| Compound | Symmetry | System | Functional | Remark | Magnetic moment [μB/atom] |
|---|---|---|---|---|---|
| Pt6Ni2Al | C2/m | (001) surface, 7.7 Å film | r²SCAN+rVV10 | - | 0.31 |
| orthorhombic CuGeO$_3$ | - | - | rMS-RPBEl | not the ground state | 0.00 |
| monoclinic Hf$_2$VS$_4$Se$_2$ | C2/m | - | r²SCAN+D3(BJ) | - | 0.11 |
| Gd2SCl4 | C2/c | (001) surface, 6.8 Å film | HISS | - | 2.00 |
| monoclinic Na$_2$Li$_2$IrO$_4$ | C2/m | (001) slab, 6.0 Å film | r²SCAN+rVV10 | - | 0.11 |
| Ru5Co | R32 | (10-10) surface, 8.0 Å film | PBEsol | - | 0.14 |
| tetragonal La$_3$NdTe$_4$Cl$_4$ | I4mm | - | HSE06 | - | 0.25 |
| rhombohedral Nb$_3$VTe$_8$ | R$\bar{3}$m | freestanding sheet, 1 layer | r²SCAN+D3(BJ) | not the ground state | 0.23 |